Calculations on the reaction [C8H17O3P]H* + Ru(EtCp)2 → [C8H17O3P]Ru(EtCp)* + EtCpH (Ru(EtCp)2 = bis(ethylcyclopentadienyl)ruthenium) at a full inhibitor layer of octylphosphonic acid (bound by OctPO3H2 → PC8H18O3* + ½ H2; 5.0 per nm²), less one molecule per cell, on bare (100) face of TiN (1.78 nm² supercell, gas pressure 10 Pa) with transition-state theory on r2SCAN+rVV10 (remark: not checked against measurements; a lower path may exist; from a constrained structure, not a true saddle; its electronic state is in doubt; the final products' energy is unknown; with estimated vibrations) yield a log10 of the net rate per site in s⁻¹, ignoring competing reactions (150 °C) of -84.2, a log10 of the net rate per site in s⁻¹, ignoring competing reactions (250 °C) of -68.3 and a log10 of the net rate per site in s⁻¹, ignoring competing reactions (350 °C) of -57.5.